Calculated properties

Cs2CdF4 [I4/mmm] was studied in r2SCAN+rVV10, where its atomic volume equals 21 Å³ per atom.

Within GLLB-SC, C₄H₈N₂O₄ [C2/m] ([100]–[010] shear strain: +1.2%) (remark: doubtful) is found to have an orientationally averaged effective hole mass (harmonic average) of 8.329 m0.

MgNi₂O₃ [Cmmm] was studied in GGA-PBEsol, where its magnetic moment per atom equals 0.1 μB per atom.

C₂H₈ClN₅O [P-1] (uniaxial strain ε = -1.5% along [001]) was studied in rVV10 (remark: doubtful), where its orientationally averaged effective hole mass (harmonic average) equals 3.891 m0.